Simulation summary

According to DD-r2SCAN, the As_Al defect in α-aluminum oxide [R3̄c, No. 167] (net spin 0 μB at charge +2 and 1 μB at charge +1) (remark: one charge is never the lowest (negative U); such barriers missed their lab check, and real ones can be far lower) has an electron capture barrier from Marcus theory (initial charge state +2) of 0.79 eV, a ΔEb for hole capture, q = +1 (classical, from potential energy curves along the configuration coordinate) of 1.55 eV and a Marcus barrier for hole capture in charge state +1 of 0.99 eV.

At the DD-r2SCAN level, the S_O-Vac_O complex in beta-gallium(III) oxide (on the O site with 3 Ga neighbours at a mean 1.91 Å and the O site with 3 Ga neighbours at a mean 1.87 Å, net spin 1 μB at charge +1 and 0 μB at charge 0, in a metastable form at charge +1) (remark: one charge is never the lowest (negative U); the host also self-traps holes; such barriers missed their lab check, and real ones can be far lower) shows a Marcus barrier for hole capture in charge state 0 of 0.42 eV.

According to HISS, the Si_C-Vac_C complex in cubic carbon [Fd3̄m, No. 227] (net spin 2 μB at charge 0 and 1 μB at charge -1) (remark: other motions may carry the capture; such barriers missed their lab check, and real ones can be far lower) has a Marcus barrier for hole capture in charge state -1 of 1.73 eV.

According to HISS, the Ag_Si defect in zinc blende SiGe (an ordered alloy, net spin 2 μB at charge +1 and 1 μB at charge 0) (remark: the spin is unsure; such barriers missed their lab check, and real ones can be far lower) has a Marcus barrier for hole capture in charge state 0 of 0.12 eV.

According to r²SCAN, the Be_Ga-Zn_Ga complex in wurtzite gallium nitride (net spin 1 μB at charge +1 and 0 μB at charge 0) (remark: one charge is never the lowest (negative U); from an extrapolated curve; such barriers missed their lab check, and real ones can be far lower) has an electron capture barrier from Marcus theory (initial charge state +1) of 0.50 eV, a ΔEb for hole capture, q = 0 (classical, from potential energy curves along the configuration coordinate) of 0.20 eV and a Marcus barrier for hole capture in charge state 0 of 0.21 eV.

At the HSE level, the Mg_Zn-Fᵢ complex in monoclinic IGZO [P2/m, No. 10] (with its cations ordered, net spin 1 μB at charge 0 and 0 μB at charge -1) (remark: the same atoms are lower as another defect; from an extrapolated curve; such barriers missed their lab check, and real ones can be far lower) shows an electron capture barrier from Marcus theory (initial charge state 0) of 0.07 eV, a ΔEb for hole capture, q = -1 (classical, from potential energy curves along the configuration coordinate) of 0.01 eV and a Marcus barrier for hole capture in charge state -1 of 0.05 eV.

At the HISS level, the Sc_Hf-Vac_O complex in monoclinic hafnia (on the O site with 3 Hf neighbours at a mean 2.08 Å, net spin 0 μB at charge +1 and 1 μB at charge 0, in a metastable form at charge 0) (remark: such barriers missed their lab check, and real ones can be far lower) shows an electron capture barrier from Marcus theory (initial charge state +1) of 0.04 eV.

At the HSE level, Sb on Si's site next to Te on Si's site in diamond cubic Si [Fd-3m] (net spin 0 μB at charge +3 and 1 μB at charge +2) (remark: the pair isn't bound at some charges; such barriers missed their lab check, and real ones can be far lower) shows an electron capture barrier from Marcus theory (initial charge state +3) of 0.92 eV, a ΔEb for hole capture, q = +2 (classical, from potential energy curves along the configuration coordinate) of 0.02 eV and a Marcus barrier for hole capture in charge state +2 of 0.02 eV.

According to DD-r2SCAN, Cr on Zn's site in zinc-blende ZnS [F-43m] (net spin 3 μB at charge +1 and 4 μB at charge 0) (remark: such barriers missed their lab check, and real ones can be far lower) has a Marcus barrier for hole capture in charge state 0 of 0.18 eV.

At the DD-r2SCAN level, Sr on Hf's site in HfZrO4 [Pc] (net spin 1 μB at charge -1 and 0 μB at charge -2) (remark: one charge is never the lowest (negative U); from an extrapolated curve; such barriers missed their lab check, and real ones can be far lower) shows an electron capture barrier from Marcus theory (initial charge state -1) of 1.92 eV.

According to DD-r2SCAN, the Ir_In defect in cubic indium(III) oxide (on the In site with 6 O neighbours at a mean 2.18 Å, net spin 3 μB at charge +3 and 2 μB at charge +2) (remark: such barriers missed their lab check, and real ones can be far lower) has an electron capture barrier from Marcus theory (initial charge state +3) of 1.45 eV.

According to HSE, the Hᵢ defect in rhombohedral LAO (net spin 1 μB at charge 0 and 0 μB at charge -1) (remark: one charge is never the lowest (negative U); other motions may carry the capture; one vibration describes it poorly; such barriers missed their lab check, and real ones can be far lower) has a Marcus barrier for hole capture in charge state -1 of 0.34 eV.

At the r²SCAN level, the Bᵢ defect in α-quartz silica [P3₂21, No. 154] (net spin 0 μB at charge +3 and 1 μB at charge +2) (remark: one charge is never the lowest (negative U); an unsure charge correction; the carrier changes its orbital on the way; one vibration describes it poorly; from an extrapolated curve; such barriers missed their lab check, and real ones can be far lower) shows an electron capture barrier from Marcus theory (initial charge state +3) of 0.06 eV and a Marcus barrier for hole capture in charge state +2 of 0.04 eV.

According to DD-r2SCAN, Ni on Sn's site in rutile SnO2 [P42/mnm] (net spin 0 μB at charge 0 and 1 μB at charge -1, in a metastable form at charge -1) (remark: a lower electronic state was found; such barriers missed their lab check, and real ones can be far lower) has an electron capture barrier from Marcus theory (initial charge state 0) of 0.58 eV, a ΔEb for hole capture, q = -1 (classical, from potential energy curves along the configuration coordinate) of 0.10 eV and a Marcus barrier for hole capture in charge state -1 of 0.08 eV.

At the DD-r2SCAN level, the Mg_Si-Si_N complex in beta-silicon nitride (on the N site with 3 Si neighbours at a mean 1.74 Å, net spin 0 μB at charge +3 and 1 μB at charge +2) (remark: it has rearranged away from the named sites; one vibration describes it poorly; such barriers missed their lab check, and real ones can be far lower) shows an electron capture barrier from Marcus theory (initial charge state +3) of 1.95 eV, a ΔEb for hole capture, q = +2 (classical, from potential energy curves along the configuration coordinate) of 2.09 eV and a Marcus barrier for hole capture in charge state +2 of 0.76 eV.

At the r²SCAN level, the Si_C-Hᵢ complex in 4H-silicon carbide [P6₃mc, No. 186] (on the quasi-cubic site of C, net spin 0 μB at charge +1 and 1 μB at charge 0, in a metastable form at charge 0) (remark: one charge is never the lowest (negative U); such barriers missed their lab check, and real ones can be far lower) shows an electron capture barrier from Marcus theory (initial charge state +1) of 0.02 eV, a ΔEb for hole capture, q = 0 (classical, from potential energy curves along the configuration coordinate) of 0.49 eV and a Marcus barrier for hole capture in charge state 0 of 0.63 eV.

At the HSE level, the Vac_Ti defect in tetragonal STO (net spin 1 μB at charge -1 and 0 μB at charge -2, in a metastable form at charge -1) (remark: one charge is never the lowest (negative U); depends on the cell's size; may include a distortion of the host itself; from an extrapolated curve; such barriers missed their lab check, and real ones can be far lower) shows an electron capture barrier from Marcus theory (initial charge state -1) of 0.27 eV, a ΔEb for hole capture, q = -2 (classical, from potential energy curves along the configuration coordinate) of 0.16 eV and a Marcus barrier for hole capture in charge state -2 of 0.19 eV.

At the HSE level, the Zn_Ga-Vac_Ga complex in zinc blende gallium arsenide [F4̄3m, No. 216] (net spin 2 μB at charge 0 and 1 μB at charge -1) (remark: the same atoms are lower as another defect; it has rearranged away from the named sites; other motions may carry the capture; one vibration describes it poorly; such barriers missed their lab check, and real ones can be far lower) shows an electron capture barrier from Marcus theory (initial charge state 0) of 0.05 eV.

According to r²SCAN, Pd on Cd's site in zinc-blende CdTe [F-43m] (net spin 3 μB at charge +1 and 2 μB at charge 0) (remark: such barriers missed their lab check, and real ones can be far lower) has an electron capture barrier from Marcus theory (initial charge state +1) of 1.27 eV, a ΔEb for hole capture, q = 0 (classical, from potential energy curves along the configuration coordinate) of 0.00 eV and a Marcus barrier for hole capture in charge state 0 of 0.00 eV.

At the HISS level, the Al_Ti defect in rutile titanium dioxide (net spin 1 μB at charge 0 and 0 μB at charge -1) (remark: depends on the cell's size; from an extrapolated curve; such barriers missed their lab check, and real ones can be far lower) shows an electron capture barrier from Marcus theory (initial charge state 0) of 0.43 eV.

According to HISS, the Cu_Zn defect in zinc blende ZnSe [F4̄3m, No. 216] (net spin 1 μB at charge 0 and 0 μB at charge -1) (remark: such barriers missed their lab check, and real ones can be far lower) has a Marcus barrier for hole capture in charge state -1 of 0.27 eV.

According to r²SCAN, the Si_Hf defect in hafnon (hafnium silicate) (net spin 0 μB at charge 0 and 1 μB at charge -1) (remark: other motions may carry the capture; from an extrapolated curve; such barriers missed their lab check, and real ones can be far lower) has a Marcus barrier for hole capture in charge state -1 of 0.57 eV.

According to DD-r2SCAN, the Zn_Zr defect in baddeleyite (zirconium dioxide) (net spin 1 μB at charge -1 and 0 μB at charge -2) (remark: one charge is never the lowest (negative U); the carrier changes its orbital on the way; the host also self-traps holes; such barriers missed their lab check, and real ones can be far lower) has a Marcus barrier for hole capture in charge state -2 of 0.00 eV.

According to HSE, the Bi_Si defect in sinoite (disilicon dinitride oxide) (net spin 1 μB at charge 0 and 0 μB at charge -1) (remark: other motions may carry the capture; such barriers missed their lab check, and real ones can be far lower) has an electron capture barrier from Marcus theory (initial charge state 0) of 2.07 eV.